Calculated properties

At the r2SCAN+rVV10 level, (benzene)(1,3-cyclohexadiene)ruthenium adsorbed on a full inhibitor layer of acetylacetone (enol) (bound by Hacac → C5H7O2* + ½ H2; 2.5 per nm²), less one molecule per cell, on clean (0001) surface of ruthenium (1.57 nm² cell) shows a shortest distance from the molecule's H to the surface's Ru of 2.39 Å, a height of the precursor's Ru above the undisturbed layer's top heavy atom of 2.2 Å and a net Bader charge of the adsorbed molecule of 0.03 e.